When Cl substituting for Si at the (101) twin boundary in MnP-type NiSi (0.99 solute atoms per nm²) is calculated with r²SCAN (remark: a lower structure may exist), the shortest Cl-Ni distance is 2.25 Å, the Bader charge of the Cl solute is -0.54 e and the expansion normal to the boundary, relative to the clean one is 0.07 Å.